First-principles data

At the PBEsol on HSE06 geometries level, a pair made of an O vacancy and the H interstitial in m-HfO₂ (charge -2, spin 1/2, on the O site with 4 Hf at a mean 2.20 Å, about C1 symmetry, nucleus: Hf with 1 H at 2.05 Å and 6 O at 2.06 to 2.28 Å, 3.22 Å from the atom with the most spin) (remark: hardly checked against measurements for such a metal; the orbital term is left out, and may be large; the isotropic part lacks core polarization) shows an A_iso(¹⁷⁷Hf) of 18.1 MHz and a ¹⁷⁷Hf anisotropic hyperfine parameter b (A∥ = a + 2b) of 3.43 MHz.